Computed values

- Zn2SnO4 (P4122) with 12.5% of the Zn sites occupied by Ce (3.1×10²¹ cm⁻³), neutral impurity under periodic boundary conditions, site surrounded by 4 O, cell held at the undoped r2SCAN lattice, without spin-orbit coupling: r²SCAN (remark: not checked against measurements) shift on doping of the fourth-lowest level into which the valence band edge splits (majority spin) -0.045 eV, spectral weight of the fourth-lowest level into which the valence band edge splits (majority spin) 11 %, shift on doping of the fifth-lowest level into which the valence band edge splits (majority spin) 0.016 eV, spectral weight of the fifth-lowest level into which the valence band edge splits (majority spin) 40 %